First-principles data

Q: What does r2SCAN on r2SCAN+rVV10 geometries give for a surface Ti atom (bonded to 5 N, and to Br of the adsorbate; 0.1 Å below the adsorbate-free surface's top heavy atom; one of 4 alike) beside intact adsorbed HfBr4 on clean TiN(100) surface (coverage 0.86 × 10¹⁴ cm⁻²)?
A: The ground-state Bader charge of Ti is 1.78 e and the Bader charge of Ti with the core hole (hole charge included) is 1.41 e.

Q: What does r2SCAN on r2SCAN+rVV10 geometries give for a surface Ti atom (bonded to 8 Si, and to S of the adsorbate; level with the adsorbate-free surface's top heavy atom) beside intact adsorbed thiophene on clean C54-TiSi2(001) (coverage 0.64 × 10¹⁴ cm⁻²) (remark: the thin slab distorts; the surface is metastable, as it has a lower form)?
A: The ground-state Bader charge of Ti is 1.27 e and the Bader charge of Ti with the core hole (hole charge included) is 0.87 e.

Task: estimate the r²SCAN result for a Ti atom (bonded to 5 N at 2.05 to 2.13 Å and 1 O at 2.12 Å; bonded to the added O; 2.2 Å into the electrode from the electrode's outer plane) at O on N's site (in the electrode's outer plane) in a stack of (010)-oriented monoclinic HfO2 between two (001)-oriented TiN electrodes (remark: one small model of the interface; the stack has a lower, rebuilt form).
Answer: ground-state Bader charge of Ti 1.83 e

Q: What does r2SCAN+rVV10 give for an Ti atom adsorbed on free-standing graphene containing a divacancy with 4 O-for-C substitutions around its edge (at its landing site)?
A: The QB(Ti) is 1.40 e, the Ti magnetic moment (Hirshfeld) is 1.99 μB, the total magnetic moment is 2.04 μB and the d_min(Ti–O) is 2.04 angstrom.

Q: What does r²SCAN give for Ti on Zr's site in ZrN in Fm-3m?
A: The net Bader charge of titanium is 1.73 e, the Ti magnetic moment is 0.0 μB, the Ω_rel is -4.4 Å^3 and the d_min(Ti-N) is 2.24 angstrom.

Q: What does r²SCAN give for Ti diffusion by exchange with a vacancy in tantalum in Im-3m, #229 (on the Ta sublattice, in a pair with one Ta vacancy)?
A: The Bader charge on Ti at the saddle point is 1.06 e, the μ(Ti) at the transition state is 0.0 μB, the defect relaxation volume in the saddle-point configuration is -8.0 Å^3 and the shortest Ti-Ta interatomic distance at the saddle point is 2.83 angstrom.

Task: estimate the r2SCAN on r2SCAN+rVV10 geometries result for a surface Ti atom (bonded to 5 O, and to Cl of the adsorbate; 0.7 Å below the adsorbate-free surface's top heavy atom; one of 2 alike) beside reacted MoOCl4 (split into Cl3MoO (on O and Ti) and Cl (on Ti)) on clean (101)-oriented anatase-type TiO2 surface (coverage 0.86 × 10¹⁴ cm⁻²) (remark: other products may be lower).
Answer: ground-state Bader charge of Ti 2.28 e, Bader charge of Ti with the core hole (hole charge included) 2.07 e and spread of the Ti 2p3/2 initial-state shifts across like atoms (highest minus lowest) 0.27 eV

Q: What does r²SCAN give for cleavage along a (111) plane doped with Ti at Cu sites in copper in Fm-3m, #225 (Γ_Ti = 4.52 nm⁻² (1 per 4 primitive 2D cells), cell charge q = 0, cut between atomic planes spaced by 2.06 Å, post-cleavage state with Ti on the geometry-optimized surface)?
A: The net Bader charge of titanium is 1.23 e, the d_min(Ti-Cu) is 2.559 angstrom, the z(Ti) − z(topmost host atom) is 0.40 angstrom and the Ti magnetic moment is 0.74 μB.

Q: What does r2SCAN+rVV10 give for one Ti atom on suspended single-layer 1H-WSe2 with a vacancy cluster of one W plus its six nearest-neighbour Se atoms (at its landing site)?
A: The QB(Ti) is 1.36 e, the Ti magnetic moment (Hirshfeld) is 0.07 μB, the total magnetic moment is 2 μB, the d_min(Ti–Se) is 2.50 angstrom and the d_min(Ti–W) is 2.93 angstrom.

Q: What does r2SCAN on r2SCAN+rVV10 geometries give for a Ti atom (bonded to 3 N and 5 C) of gaseous (cyclopentadienyl)tris(dimethylamido)titanium (TiCp(NMe2)3) (isolated molecule)?
A: The ground-state Bader charge of Ti is 1.97 e and the Bader charge of Ti with the core hole (hole charge included) is 1.67 e.

Task: estimate the r2SCAN on r2SCAN+rVV10 geometries result for a Ti atom (bonded to 4 Br, and to Ni of the surface) of intact adsorbed TiBr4 on clean NiAl(110) surface (coverage 1.08 × 10¹⁴ cm⁻²).
Answer: ground-state Bader charge of Ti 1.62 e, Bader charge of Ti with the core hole (hole charge included) 1.24 e and increase in the adsorbate's Bader electron population with the core hole (an overestimate of the charge transfer) 1.26

Q: What does r2SCAN+rVV10 give for one Ti atom on free-standing monolayer 1H-MoSe2 with one Mo vacancy (where it lands)?
A: The QB(Ti) is 1.58 e, the Ti magnetic moment (Hirshfeld) is 0.27 μB, the total magnetic moment is 2 μB, the d_min(Ti–Se) is 2.53 angstrom and the d_min(Ti–Mo) is 3.29 angstrom.

Q: What does r2SCAN+rVV10 give for single titanium adatom on an unsupported perfect monolayer of h-BN (at its landing site)?
A: The QB(Ti) is 0.37 e, the Ti magnetic moment (Hirshfeld) is 3.23 μB, the total magnetic moment is 4 μB, the d_min(Ti–N) is 2.49 angstrom and the d_min(Ti–B) is 2.51 angstrom.

Q: What does r²SCAN give for a Ti atom (bonded to 1 O at 2.02 Å and 5 N at 2.03 to 2.22 Å; bonded to the added O; in the electrode's outer plane against the amorphous HfO2) at interstitial O (2.0 Å into the amorphous HfO2 from the electrode's outer plane) in a stack of amorphous layers of HfO2 and SiO2 between TiN(001) contacts with 1.7 × 10¹⁴ cm⁻² of additional oxygen (remark: one small model of the interface; includes a wider rearrangement of the stack; atoms move off their sites)?
A: The ground-state Bader charge of Ti is 1.99 e.

Task: estimate the r2SCAN on r2SCAN+rVV10 geometries result for a Ti atom (bonded to 4 N, and to O of the surface) of intact adsorbed Ti(NMe2)4 on amorphous InGaZnO4 with 6.9 OH per nm² (coverage 0.86 per nm²) (remark: one small patch, and a learned potential made the glass; the surface is metastable, as it has a lower form).
Answer: ground-state Bader charge of Ti 2.09 e, Bader charge of Ti with the core hole (hole charge included) 1.80 e and increase in the adsorbate's Bader electron population with the core hole (an overestimate of the charge transfer) 0.20